Computed values

Compound; Symmetry; System; Method; Result; lab value
chalcopyrite zinc germanium diphosphide; I-42d; -; LDA (VWN); theoretical band gap 1.05 eV; band gap 2.2 eV
ZrS2 (zirconium disulphide); -; atomically thin sheet, bilayer, one layer rotated by 180°, S directly above S; hybrid DFT (HSE06); electron affinity 5.30 eV; -
SiSe2; Ibam; -; PBE+D3(BJ); hole mass (harmonic mean over directions) 1.181 m_e; -
ScSbSe2Te; -; atomically thin sheet; hybrid DFT (HSE06); theoretical band gap 1.04 eV; -
HfTiTa2N4; P2/m; -; SevenNet-0 (machine-learned potential); elastic Debye temperature 398.4 K; -
La2AlGaO6; P4/mmm; superlattice with 1/1 periodicity; DFT-PBE; mean electron effective mass 0.56 m_e; -
β-W-type Nb3In; -; -; DFT (r2SCAN); formation energy -0.05 eV/atom; -
FeCoPtNi; Pmmm; -; PET-OMat-S (machine-learned potential); volume 12.4 Å³/atom; -